Calculated properties

tetragonal AgNiTi (space group #107) was studied in HSE06 (remark: without LO-TO splitting), where its maximum zone-center phonon frequency (no LO-TO splitting) equals 264 1/cm.

Ga2Al2PAs3 (space group Fmm2) was studied in r²SCAN (remark: without LO-TO splitting), where its maximum zone-center phonon frequency (no LO-TO splitting) equals 416 1/cm.

tetragonal Ga2In2Ba (space group #139) (under biaxial strain of +3.6% in the (110) plane, other dimensions fixed) was studied in PET-MAD-S 1.6 (machine-learned potential) (remark: without LO-TO splitting), where its maximum zone-center phonon frequency (no LO-TO splitting) equals 171 1/cm.

Within HSE06, hexagonal CuFe3 (space group #194) (remark: without LO-TO splitting) is found to have a maximum zone-center phonon frequency (no LO-TO splitting) of 260 1/cm.

monoclinic ordered Sn0.5Si0.125Ge0.375 (space group #8) (uniaxial strain ∥ [001]: +1%, transverse dimensions constant) was studied in PBEsol (remark: without LO-TO splitting), where its maximum zone-center phonon frequency (no LO-TO splitting) equals 347 1/cm.

Within PET-OMAD-S (machine-learned potential), hexagonal CuLuO2 (space group #194) (remark: without LO-TO splitting) is found to have a maximum zone-center phonon frequency (no LO-TO splitting) of 698 1/cm.

tetragonal MoCs2OF5 (space group #107) (under biaxial strain of -3.6% in the (001) plane, other dimensions fixed) was studied in PBEsol (remark: without LO-TO splitting), where its maximum zone-center phonon frequency (no LO-TO splitting) equals 936 1/cm.

Within PBEsol, tetragonal Ga3Co4Ge (space group #123) (remark: without LO-TO splitting) is found to have a maximum zone-center phonon frequency (no LO-TO splitting) of 246 1/cm.

Within r²SCAN, cubic WV4Ti (space group #216) ((001) in-plane biaxial strain of +1%) (remark: without LO-TO splitting) is found to have a maximum zone-center phonon frequency (no LO-TO splitting) of 382 1/cm.

tetragonal FeLaGe3 (space group #107) (under biaxial strain of -2.25% in the (001) plane, other dimensions fixed) was studied in PBEsol (remark: without LO-TO splitting), where its maximum zone-center phonon frequency (no LO-TO splitting) equals 330 1/cm.

Within LDA, tetragonal Ga2Te5 (space group #87) (under uniaxial strain of +1.5% in the [100] direction) (remark: without LO-TO splitting) is found to have a maximum zone-center phonon frequency (no LO-TO splitting) of 232 1/cm.

tetragonal ZnAgAu2 (space group #123) (under an applied pressure of 16 GPa) was studied in PET-OMAD-S (machine-learned potential) (remark: without LO-TO splitting), where its maximum zone-center phonon frequency (no LO-TO splitting) equals 226 1/cm.

orthorhombic ordered Ta1.5Nb0.5Co (space group #42) was studied in r²SCAN (remark: without LO-TO splitting), where its maximum zone-center phonon frequency (no LO-TO splitting) equals 324 1/cm.

Within r²SCAN, cubic ordered Zr0.5Ti0.5Zn2 (space group #216) ((001) in-plane biaxial strain of +2.25%) (remark: without LO-TO splitting) is found to have a maximum zone-center phonon frequency (no LO-TO splitting) of 276 1/cm.

monoclinic ordered AcLuTe2.5S0.5 (space group #8) was studied in PET-MAD-S 1.6 (machine-learned potential) (remark: without LO-TO splitting), where its maximum zone-center phonon frequency (no LO-TO splitting) equals 214 1/cm.

Within PET-OMat-S (machine-learned potential), cubic Au4YMg (space group #216) (remark: without LO-TO splitting) is found to have a maximum zone-center phonon frequency (no LO-TO splitting) of 211 1/cm.

Within PET-OMat-S (machine-learned potential), tetragonal SnAu3Sb2 (space group #139) (remark: without LO-TO splitting) is found to have a maximum zone-center phonon frequency (no LO-TO splitting) of 135 1/cm.

Within GAM, tetragonal AgTi2 (space group #139) (under uniaxial strain of -2% in the [100] direction) (remark: without LO-TO splitting) is found to have a maximum zone-center phonon frequency (no LO-TO splitting) of 304 1/cm.

Within r²SCAN, orthorhombic ordered AlP0.4As0.4Sb0.2 (space group #44) (under an applied pressure of 4 GPa) (remark: without LO-TO splitting) is found to have a maximum zone-center phonon frequency (no LO-TO splitting) of 456 1/cm.

rhombohedral CuBa2O2Br (space group #166) was studied in r²SCAN (remark: without LO-TO splitting), where its maximum zone-center phonon frequency (no LO-TO splitting) equals 651 1/cm.

Within PBEsol, monoclinic SbTe5 (space group #10) ((001) in-plane biaxial strain of +1%) (remark: without LO-TO splitting) is found to have a maximum zone-center phonon frequency (no LO-TO splitting) of 143 1/cm.

Within PBEsol, rhombohedral Sr2KO6I (space group #148) ((11-20) in-plane biaxial strain of -0.75%) (remark: without LO-TO splitting) is found to have a maximum zone-center phonon frequency (no LO-TO splitting) of 697 1/cm.

MgYAu2Cd2 (space group P-3m1) (+1.5% biaxial strain in the (0001) plane) was studied in r²SCAN (remark: without LO-TO splitting), where its maximum zone-center phonon frequency (no LO-TO splitting) equals 235 1/cm.

Within PBEsol, tetragonal Sn2AuCa3 (space group #123) (remark: without LO-TO splitting) is found to have a maximum zone-center phonon frequency (no LO-TO splitting) of 191 1/cm.